Simulation summary

HfZr2TiO8 (No. 121) by PBE0 (remark: doubtful: it includes the strain energy of another functional's geometry) => alloy formation enthalpy from the I-42m parent compounds Zr3TiO8 and Hf3TiO8 0.190 meV per atom